1. 4H-silicon carbide [P6_3mc], oxygen–nitrogen complex (OC–NC), 4H polytype, charge 0, spin 1/2, on the hexagonal site of C and the quasi-cubic site of C, about Cs symmetry, nucleus: C with 4 Si at 1.87 Å, 1.87 Å from the atom with the most spin, mean of 2 alike: HSE06 hybrid DFT (remark: this charge is never the stable one) principal ¹³C hyperfine coupling constant of smallest magnitude 10.8 MHz, principal ¹³C hyperfine coupling constant of intermediate magnitude 11.7 MHz, largest-magnitude principal component of the carbon-13 HFC tensor 20.6 MHz, part of the ¹³C hyperfine constant a_iso due to core-electron spin polarization -2.30 MHz
2. diamond (carbon), magnesium substitutional (MgC), charge +1, spin 3/2, about Td symmetry, nucleus: C with 4 C at 1.49 to 1.55 Å, 1.49 Å from the atom with the most spin, mean of 12 alike: HSE06 hybrid DFT principal ¹³C hyperfine coupling constant of smallest magnitude -3.58 MHz, principal ¹³C hyperfine coupling constant of intermediate magnitude -6.09 MHz, largest-magnitude principal component of the carbon-13 HFC tensor -6.75 MHz, part of the ¹³C hyperfine constant a_iso due to core-electron spin polarization -0.20 MHz
3. α-quartz SiO2 [P3221], C on O's site next to interstitial F, charge 0, spin 1/2, about C1 symmetry, nucleus: C with 1 F at 1.36 Å and 2 Si at 1.82 Å, part of the defect and with the most spin: HSE06 hybrid DFT principal ¹³C hyperfine coupling constant of smallest magnitude 0.80 MHz, principal ¹³C hyperfine coupling constant of intermediate magnitude -2.36 MHz, largest-magnitude principal component of the carbon-13 HFC tensor 222 MHz, part of the ¹³C hyperfine constant a_iso due to core-electron spin polarization -84.6 MHz
4. hexagonal lanthanum oxide, carbon replacing lanthanum (CLa), charge +3, spin 1, about C1 symmetry, nucleus: C with 3 O at 1.28 to 1.31 Å and 2 La at 3.10 to 3.21 Å, part of the defect, 3.82 Å from the atom with the most spin: HSE06 hybrid DFT (remark: a lower, rearranged state exists; not fully relaxed) principal ¹³C hyperfine coupling constant of smallest magnitude -1.06 MHz, principal ¹³C hyperfine coupling constant of intermediate magnitude -1.81 MHz, largest-magnitude principal component of the carbon-13 HFC tensor -2.31 MHz, part of the ¹³C hyperfine constant a_iso due to core-electron spin polarization 0.17 MHz
5. beta-silicon nitride [P6_3/m], oxygen–carbon complex (O_i–C_Si), charge -1, spin 1/2, about C1 symmetry, nucleus: C with 1 O at 1.22 Å and 2 N at 1.42 to 1.43 Å, part of the defect, 3.2 Å from the atom with the most spin: HSE06 hybrid DFT (remark: this charge is never the stable one) principal ¹³C hyperfine coupling constant of smallest magnitude -0.58 MHz, principal ¹³C hyperfine coupling constant of intermediate magnitude -0.67 MHz, largest-magnitude principal component of the carbon-13 HFC tensor 0.69 MHz, part of the ¹³C hyperfine constant a_iso due to core-electron spin polarization 0.03 MHz
6. zincblende Si0.5Ge0.5, vacancy–carbon complex (VSi–CSi), an ordered alloy, charge +1, spin 1/2, about Cs symmetry, nucleus: C with 4 Ge at 2.07 to 2.09 Å, part of the defect, 2.07 Å from the atom with the most spin: HSE06 hybrid DFT (remark: sensitive to the k-mesh) principal ¹³C hyperfine coupling constant of smallest magnitude 21.9 MHz, principal ¹³C hyperfine coupling constant of intermediate magnitude 22.7 MHz, largest-magnitude principal component of the carbon-13 HFC tensor 37.8 MHz, part of the ¹³C hyperfine constant a_iso due to core-electron spin polarization -5.04 MHz
7. m-zirconia, hydrogen–carbon complex (H_i–C_O), charge 0, spin 1/2, on the O site with 3 Zr at a mean 2.09 Å, about C1 symmetry, nucleus: C with 1 H at 1.10 Å and 3 Zr at 2.20 to 2.33 Å, part of the defect and with the most spin: HSE06 hybrid DFT (remark: this charge is never the stable one) principal ¹³C hyperfine coupling constant of smallest magnitude -11.0 MHz, principal ¹³C hyperfine coupling constant of intermediate magnitude -14.4 MHz, largest-magnitude principal component of the carbon-13 HFC tensor 176 MHz, part of the ¹³C hyperfine constant a_iso due to core-electron spin polarization -72.3 MHz